Calculated properties

1. monoclinic hafnium(IV) oxide (P2_1/c), point defect Na_Hf, total magnetization (μB): 3 for q = +2, 2 for q = +1: r²SCAN (remark: the spin is unsure; the same atoms are lower as another defect; one charge would lose its carrier to a band; from an extrapolated curve; such values missed their lab check) reorganization energy in charge state +2, from the optimized geometry of charge state +1 0.63 eV, HR factor, q = +2, starting at the q = +1 geometry 20
2. beta-trisilicon tetranitride (P6_3/m), point defect Nb_Si, total magnetization (μB): 1 for q = -2, 0 for q = -3: HISS (remark: one charge is never the lowest (negative U); such values missed their lab check) reorganization energy in charge state -2, from the optimized geometry of charge state -3 2.21 eV, reorganization energy in charge state -3, from the optimized geometry of charge state -2 0.96 eV
3. 4H-carborundum, point defect S_Si, at the k site of Si, total magnetic moment 0 μ_B for q = +2 and 1 μ_B for q = +1: HISS (remark: the same atoms are lower as another defect; from an extrapolated curve; such values missed their lab check) reorganization energy in charge state +1, from the optimized geometry of charge state +2 1.23 eV, HR factor, q = +1, starting at the q = +2 geometry 24
4. elemental silicon-I, point defect Se_Si, total magnetization (μB): 0 for q = +2, 1 for q = +1: HISS (remark: such values missed their lab check) reorganization energy in charge state +2, from the optimized geometry of charge state +1 0.03 eV, HR factor, q = +2, starting at the q = +1 geometry 0.78, effective phonon energy ħΩ in charge state +2, along the +2/+1 configuration coordinate 38 meV, reorganization energy in charge state +1, from the optimized geometry of charge state +2 0.03 eV, HR factor, q = +1, starting at the q = +2 geometry 0.78, effective phonon energy ħΩ in charge state +1, along the +2/+1 configuration coordinate 38 meV